Computed values

According to MACE-MPA-0 (machine-learned potential), a neutral Ni-on-Cu antisite (site 1 of 2) in Ni3Cu4 in I4/mmm (35-atom cell, Ni-rich) has an E_form of 0.10 eV.

According to SevenNet-0 (machine-learned potential), Sb at the P position (Sb_P) (8-fold site) in Rh4ScLa2P3 in #115 (1/12 substitution) has a substitution energy E_sub of 0.28 eV.

According to PET-OMAD-S+D3(BJ) (machine-learned potential), TaRb3Se3Te in #36 has a largest normal-mode wavenumber at the simulation cell's Brillouin-zone center of 288.9 cm⁻¹.

According to BEEF-vdW, ordered CoGe0.2Si0.8 in #83 (remark: doubtful: it includes the strain energy of another functional's geometry) has a formation energy of -0.28 eV/atom.

According to OFR2, Al2B3P4As in #160 (remark: doubtful: it includes the strain energy of another functional's geometry) has a formation energy of -0.25 eV/atom.

According to PBEsol, a neutral Mg-site vacancy (V_Mg) in Au4MgSr2Si3 in #115 (40 atoms per supercell) has a D(E) averaged from about 0.4 eV below to about 0.4 eV above EF of 0.381 states/eV per atom.

According to r²SCAN, Tl2Cd3Sb3 in #2 has a unit-cell parameter a of 4.933 angstrom, a unit cell dimension b of 9.094 angstrom and a lattice constant c of 12.03 angstrom.

According to PET-OMat-S (machine-learned potential), Sc at the Nb position (Sc_Nb) in NbTa2Si2 in #127 (1/6 substitution) has a substitution energy E_sub of -0.16 eV.

According to HSE06, MgZn2SSe2 in Imm2 has a calculated lowest direct bandgap of 2.820 eV.

At the HSE06 level, S at the O position (S_O) (next to 2 Ir and 1 Mg) in IrMgO4 in #30 (1/16 substitution) (remark: doubtful: the cells may be in different spin or electronic states, so their differences needn't come from the stated change) shows a D(E) averaged from about 0.4 eV below to about 0.4 eV above EF of 0.296 states/eV per atom.

According to r²SCAN, a neutral Sc-on-Fe antisite (Sc_Fe) in FeMn3Sc2 in #194 (36 atoms per supercell) has a D(E) averaged from about 0.4 eV below to about 0.4 eV above EF of 0.966 states/eV per atom, a near-EF spin polarization of -9.17 %, a net spin magnetic moment per cell of 18.13 Bohr magnetons and a largest atomic spin magnetic moment of 2.348 Bohr magnetons.

At the HISS level, the (110) surface plane of Zr4HfC4N in #139 (9.3 Å thick film) shows a D(E) averaged from about 0.2 eV below to about 0.2 eV above EF of 0.119 states/eV per atom.